Compound & System & Method & Remark & Result \\
\hline
HfOF$_2$ in the amorphous phase & ligand transfer F* + Sn(acac)2 → acac* + SnF(acac), which hands acac to a top Hf atom (originally bonded to 6 F), 1.39 nm² cell & RPBE//r2SCAN+rVV10 & r2SCAN+rVV10 missed its lab check on barriers; a lower path may exist; a more strongly bound state lies off this path; one site of one small amorphous model & overall energy barrier, desorption included (largest energy rise from any state to any later state) 0.41 eV \\
interstitial Ga in amorphous TiSi & relaxed from the largest voids, mean over sites & r2SCAN meta-GGA & not checked against measurements; a learned potential made the glass & solution energy with respect to elemental bulk Ga 0.60 eV \\
aqueous [Ga(C10H8N2)(H2O)4]³⁺ & octahedral, singlet, ligand bound by 2 ring N; ligand, in any protonation state: 2,2′-bipyridine & B3LYP-D4/C-PCM with no outer waters & - & shortest bond length from Ga to the ligand's ring N 2.019 Å; longest bond length from Ga to the ligand's ring N 2.027 Å; min. Ga–water bond length 2.020 angstrom; longest Ga–water bond distance 2.040 angstrom \\
interstitial Ir in amorphous Y$_2$Si$_2$O$_7$ & charge +3, Fermi level at mid-gap, mean over cells' lowest sites & PBEsol on r2SCAN geometries & not checked against measurements; a learned potential made the glass; the glass settled further in some cells & solution energy with respect to elemental bulk Ir 4.95 eV; solution energy relative to a free iridium atom -3.42 eV \\